First-principles data

According to HSE, Au on Si's site next to interstitial Li in diamond cubic Si (Fd-3m) (charge 0, spin 1, about C3v symmetry, nucleus: Si with 4 Si at 2.36 Å, 5.95 Å from the atom with the most spin, mean of 6 alike) (remark: the ground state is unsure; the isotropic part lacks core polarization) has a ²⁹Si principal hyperfine coupling constant (smallest in magnitude) of -8.60 MHz, a middle principal silicon-29 HFC value by magnitude of -8.87 MHz and a largest-magnitude principal value of the ²⁹Si hyperfine tensor of -15.4 MHz.
According to HSE, the K-C pair (K_i–C_O) in α-quartz SiO2 (charge 0, spin 1/2, about C1 symmetry, nucleus: Si with 3 O at 1.61 to 1.65 Å and 1 C at 1.84 Å, part of the defect, 1.84 Å from the atom with the most spin) (remark: the isotropic part lacks core polarization) has a ²⁹Si principal hyperfine coupling constant (smallest in magnitude) of 41.1 MHz, a middle principal silicon-29 HFC value by magnitude of 45.2 MHz and a largest-magnitude principal value of the ²⁹Si hyperfine tensor of 47.0 MHz.